Calculated properties

Task: estimate the rev-vdW-DF2 result for outward diffusion of O at the Si-terminated NbSi2(10-12) surface (the most weakly bound atom of an adsorbed layer of 4.9 O atoms/nm² (5 per cell), with the others left on the surface, from its most stable site up to 2.15 Å deep to that on the surface) (remark: not checked against measurements; a lower route may have been missed; the saddle leads to a state with another adatom moved; not the effective barrier, as the route passes a lower minimum that would trap the atom).
Answer: saddle-point energy relative to the initial site, ZPE not included 0.34 eV

Q: What does RPBE on rescaled rev-vdW-DF2 geometries give for outward F diffusion at TiSi(210) (Si/Ti termination) (axes b < c < a, 1.0 F atoms/nm², from its most stable site 2.15 to 4.3 Å deep to that up to 2.15 Å deep) (remark: not checked against measurements; the saddle leads to a state with a displaced host atom; not the effective barrier, as the route passes a lower minimum that would trap the atom)?
A: The saddle-point energy relative to the initial site, ZPE not included is 0.57 eV.

Task: estimate the r²SCAN+rVV10 on rescaled rev-vdW-DF2 geometries result for F diffusion into the Cu(111) surface (the most weakly bound atom of an adsorbed layer of 5.9 F atoms/nm² (3 per cell), with the others left on the surface, from its most stable site up to 2.15 Å deep to that 2.15 to 4.3 Å deep) (remark: not checked against measurements; a host atom moved far off its site; metastable, as a structure with another adatom moved lies lower; the saddle leads to a state with a displaced host atom; not the effective barrier, as the route passes a lower minimum that would trap the atom).
Answer: saddle-point energy relative to the initial site, ZPE not included 0.61 eV

Task: estimate the rev-vdW-DF2 result for near-surface F diffusion into the Al-terminated NiAl(100) slab (the most weakly bound atom of an adsorbed layer of 10.6 F atoms/nm² (7 per cell), with the others left on the surface, from its most stable site up to 2.15 Å deep to that 2.15 to 4.3 Å deep) (remark: not checked against measurements; run without spin, though it may be magnetic; not the effective barrier, as the route passes a lower minimum that would trap the atom).
Answer: saddle-point energy relative to the initial site, ZPE not included 2.65 eV